Simulation summary

1. InAlPAs (R3m), +3% biaxial strain in the (0001) plane, other dimensions held: PET-OMat-S (machine-learned potential) energy relative to the unstrained structure 19.46 meV atom⁻¹, average in-plane normal stress (+ tensile, − compressive) 3.888 GPa
2. Al2PSb (R3m), -2% uniaxial strain along [0001]: PET-MAD-S 1.6+D3(BJ) (machine-learned potential) energy relative to the unstrained structure 3.532 meV atom⁻¹, uniaxial stress (+ tensile, − compressive) -2.294 GPa